Calculated properties

When VTeSe4 (space group P-1) is calculated with r²SCAN+D3(BJ), the volume per atom is 24.4 Å³/atom.
When a Na atom occupying a Ca lattice site in intermetallic CaFe2Ni3 (space group P6/mmm) (1-in-6 replacement) is calculated with PBEsol, the density of electronic states g(E) within roughly 0.4 eV on either side of the Fermi level is 0.774 states/eV per atom, the spin polarization around the Fermi energy is -56.39 %, the total spin magnetic moment of the cell is 42.54 μ_B and the max. atomic spin moment ms is 2.736 μ_B.
We ran OFR2 on a P atom occupying an O lattice site (site 3 of 4) in hexagonal YGaO3 (space group P63cm) (1-in-18 replacement) (remark: doubtful: it includes the strain energy of another functional's geometry) and found that its substitutional energy is 7.08 eV.
We ran LDA on the (100) surface of Ti2Te3 (space group C2/m) (12.0 Å film) and found that its vacuum work function is 4.64 eV.